compound; symmetry; case; method; remark; substitution energy E_sub [eV]
GaB2P3; Cm; S substituting for P (site 2 of 6), 1 in 12; LDA; doubtful: it includes the strain energy of another functional's geometry; 0.9
cubic Bi₄Ge₃O₁₂; I4̄3d; Ti_Bi, site fraction 1/8; r²SCAN+D3(BJ)-ATM; -; -3.0